Computed values

| Compound | Symmetry | Case | Method | Remark | Result |
|---|---|---|---|---|---|
| V₆GeSn₅ | P3m1 | - | MS-B86bl | doubtful: the run may have ended in a false, metastable or unconverged electronic or spin state | net spin moment 0.31 μ_B/atom |
| BaBiO₂Br | I4mm | on the lattice of BaBiO2I | evGW0@r2SCAN | - | calculated direct band gap 3.535 eV |
| In₂Al₅As₇ | R3m | - | GGA-PBEsol | - | direction-averaged hole mass mh (harmonic mean) 0.180 m_0; polycrystalline shear modulus in the Voigt-Reuss-Hill approximation 35.01 GPa; modulus of elasticity (Hill average) 89.41 GPa; stiffness matrix element C11 119.9 GPa; stiffness matrix element C12 43.22 GPa |
| Mg2AsP3 | C2 | - | GGA-PBEsol | - | average volume per atom 21.7 Å³/atom |
| HfRuCoAl | F4̄3m | - | PET-OMat-S (machine-learned potential) | without LO-TO splitting | top zone-centre optical mode 285 cm^-1 |
| LaPtNAs | P4/nmm | - | HSE06 hybrid DFT | - | average volume per atom 17.9 Å³/atom |
| TaMo₄ | I4/m | +1.2% biaxial strain in the (001) plane | r2SCAN meta-GGA | without LO-TO splitting | top zone-centre optical mode 255 cm^-1 |
| MnFe₂Co | R3̄m | - | BEEF-vdW | - | DOS near EF (about ±0.2 eV) 1.234 states/eV per atom; ⟨vF⟩ 2.338 10⁵ m/s; spin polarization near EF -3.02 %; highest spin moment of any atom 2.625 μ_B |